Simulation summary

isolated system of one neutral fluorine atom and one neutral tungsten atom, for the lowest state found, signed by the polarity of the tungsten end by scalar-relativistic r2SCAN → dipole moment (0.2 Å apart) -1.22 D, dipole moment (0.25 Å apart) -1.93 D, dipole moment (0.3 Å apart) -1.13 D, dipole moment (0.35 Å apart) 1.47 D, dipole moment (0.4 Å apart) 2.07 D, dipole moment (0.45 Å apart) -1.49 D
3C-SiC in F-43m, Se on C's site, charge +1, 1 unpaired electron, no free-carrier scattering, 1e20 defects/cm³ by PBEsol (partly with r2SCAN force constants) + T-matrix and Boltzmann transport (remark: the same calculation in r2SCAN missed its lab check on dopants that give free carriers; the defect's scattering is probably a little low; leaves out scattering by the defect's spin or reorientation; may not be converged in the phonon mesh) → lattice thermal conductivity at 200 K 278 W/(m K), lattice thermal conductivity at 400 K 155 W/(m K), lattice thermal conductivity at 600 K 110 W/(m K)
amorphous In-Ga-Zn oxide (In:Ga:Zn = 5:1:3), In atom (bonded to 6 O; to 5 O without the defect; 2.63 Å from the defect) at interstitial H (charge -1; as a hydroxyl; nearest metals Zn at 2.4 Å, In at 2.6 Å, In at 2.7 Å, In at 2.7 Å and In at 2.8 Å) by HSE06 on r2SCAN geometries (remark: such values missed their lab check, which had only other elements; a learned potential made the glass; it may ionize in a larger cell; metals trap two of the electrons, and in HSE06 such forms are almost never as stable as charge +1) → quadrupole coupling C_Q of ¹¹⁵In 128 MHz
substitutional nitrogen impurity (N_O) in low-density (4.75 g cm⁻³) amorphous InGaZnO4 by HSE06 (relaxed in HSE06) (remark: a learned potential made the glass; not checked against measurements, and a related check on crystals missed) → standard deviation over sites of the effective correlation energy U 0.63 eV
bare (110)-oriented molybdenum surface, surface Mo atom (bonded to 10 Mo, and to Cl of the adsorbate; level with the adsorbate-free surface's top heavy atom; one of 2 alike) beside reacted AlMe2Cl (split into C2H6Al (on Mo) and Cl (on Mo)), surface coverage 0.89 nm⁻² by r2SCAN on r2SCAN+rVV10 geometries (remark: other products may be lower) → Bader charge of Mo (ground state) 0.10 e, Bader charge of Mo (with the core hole, counting its charge) -0.32 e
amorphous HfO2 with 6.7 F per nm², reaction F* + RuO4 → RuO4F* (bound by one of its O in the place of that F), 1.19 nm² cell, gas at 10 Pa by transition-state theory on optB88-vdW//r2SCAN+rVV10 (remark: r2SCAN+rVV10 missed its lab check on sticking probabilities; one patch of a glass that a learned potential made; the slab has a lower form) → Arrhenius activation energy of the reaction from the adsorbed state (250 °C) 1.67 eV, log10 of the rate constant of the reaction from the adsorbed state in s⁻¹ (250 °C) -4.4, log10 of the reverse rate constant in s⁻¹ (250 °C) 10.2, log10 of the forward rate per site in s⁻¹, ignoring the reverse reaction (250 °C) -7.8
the aqueous reaction CH3C(O)OOH + SiH3(GeH3) → CH3COOH + GeH2(OH)(SiH3), undissociated molecules at 1 mol/L in pure water, no explicit solvent by DLPNO-CCSD(T)/CBS//B3LYP-D4 plus ωB97M-V/SMD solvation (remark: checked against only a few measurements) → Gibbs energy of reaction at 25 °C -361.1 kJ/mol
unsupported (010) nanosheet comprising 6 cationic layers of m-Hf0.5Zr0.5O2 (P21/c), Hf/Zr in alternate layers, double-sided adsorption, 2 H2O per side, cell area 27 Å² by LDA on r2SCAN+rVV10 geometries (remark: not checked against measurements) → energy relative to the bulk monoclinic (P21/c) phase and free H2O at 0 K -147.4 meV per cation
CH2CHCHCH2 adsorbate on Ir(211) by RPBE//rev-vdW-DF2 (remark: the same calculation in rev-vdW-DF2 missed its lab check) → adsorption energy (negative if bound) -2.25 eV, formation energy (against CH4(g) and H2(g)) 2.82 eV
CoSi2 in Fm-3m, randomly placed interstitial O atoms, 2.9 per 100 lattice sites by LDA on PBEsol geometries → density of states at the Fermi level 0.30 states/(eV atom)
AlN(10-10), with one NH2 on each top Al and one H on each top N, band of the rock of NH2 bonded to Al (the higher in wavenumber of 2 such; one mode per cell) at the reacting site after the step N-H* + Hf(NMe2)4 → N-Hf(NMe2)3* + HNMe2, 0.9 nm² cell by r2SCAN+rVV10 (remark: noisy force constants; the product may have lower forms; less sure, as it couples to atoms that were held) → harmonic wavenumber 757 cm-1, harmonic wavenumber with D in place of H 575 cm-1
reaction TaClBr3(g) + e⁻ → TaClBr2⁻(g) + Br(g) by PBE0-D3(BJ)//ωB97X-D3(BJ) (remark: not checked against measurements) → thermochemical threshold energy at 0 K 2.22 eV